First-principles data

We ran HSE06 on Mg2Y3In in P-3m1 and found that its formation energy is -0.35 eV/atom.

When ordered Cd0.75Zn0.25Te0.5S0.5 in #25 is calculated with rSCAN (remark: doubtful: it includes the strain energy of another functional's geometry), the formation energy is -0.65 eV/atom.

We ran PET-OMat-S (machine-learned potential) on Cd3ZnSe4 in R3m and found that its formation energy is -0.63 eV/atom.

When TiMgF6 in #225 is calculated with LDA (remark: doubtful: it includes the strain energy of another functional's geometry), the formation energy is -3.70 eV/atom.

When Ca3SbIBr2 in P4/mmm is calculated with optB88-vdW, the formation energy is -1.89 eV/atom.

We ran r2SCAN on AuBaSi2Ge in #107 and found that its formation energy is -0.40 eV/atom.

We ran PBEsol on YTiO in P4/nmm and found that its formation energy is -1.97 eV/atom.

When Al4NP3 in #160 is calculated with r2SCAN, the formation energy is -0.70 eV/atom.

When ordered Ga0.25Al0.75Sb0.75As0.25 in #25 is calculated with optB88-vdW, the formation energy is -0.31 eV/atom.

We ran TPSS on TiCu4Te4 in #121 (remark: doubtful: it includes the strain energy of another functional's geometry) and found that its formation energy is -0.20 eV/atom.

When TaRbAs2 in #122 is calculated with rSCAN, the formation energy is -0.34 eV/atom.

When MgRbN3O6 in #146 is calculated with MACE-MPA-0 (machine-learned potential), the formation energy is -1.04 eV/atom.

We ran HSE06 on WTa7 in #65 and found that its formation energy is -0.03 eV/atom.

When Al2AgSe3I in #8 is calculated with PBEsol, the formation energy is -0.68 eV/atom.

We ran r2SCAN on ordered Rb0.5Cs2.5P in #156 and found that its formation energy is -0.28 eV/atom.

We ran LDA on NiYSb in #194 and found that its formation energy is -0.90 eV/atom.